crystal, system, theory, remark, result
dimer-reconstructed Ge(100)-(2×1) surface with each dimer atom capped by one H, "etch step (*Ge)2(*GeH)GeI + I(g) → (*Ge)(*GeH)GeI2 + *Ge• (I• breaking the Ge-Ge back bond), surface area of 1.28 nm² per cell", r2SCAN+rVV10, without the halogen atom's spin-orbit coupling, zero-point correction to the adsorption energy before reaction 0.01 eV
"Si(100)-(2×1), with one Cl on each dimer atom", "etch step (*Si)2(*SiCl)SiCl + Cl(g) → (*Si)2SiCl2 + *SiCl• (Cl• breaking the Si-Si dimer bond; biaxially strained by +2%), 1.23 nm² cell", r2SCAN+rVV10, without the halogen atom's spin-orbit coupling, zero-point correction to the adsorption energy before reaction 0.01 eV; ΔZPE of reaction (separated reactants → product) 0.03 eV
amorphous SiO2 slab carrying 4.1 F atoms per nm² of surface, "etch step (*O)2SiF2 + H(g) → (*O)SiF2• + *OH (H• breaking the Si-O back bond, from the O side), site starting with two Si–F bonds (1.56, 1.58 Å) and two Si–O bonds (1.60, 1.61 Å) on one Si, rupture of the 1.61 Å bond, 1.45 nm² per cell", r2SCAN+rVV10, "one patch of a glass that a learned potential made; one site of one small amorphous model; the surface is metastable, as it has a lower form", ZPE correction to the reactant adsorption energy 0.02 eV
hydroxylated monoclinic-phase ZrO2(001) at 7.5 bridging OH per nm², "reaction O-H* + Ti(NMe2)4 → O-Ti(NMe2)3* + HNMe2 (first ligand exchange), in-plane supercell area of 1.07 nm²", r2SCAN+rVV10, crowded by its periodic images, zero-point energy correction to the adsorption energy before reaction 0.02 eV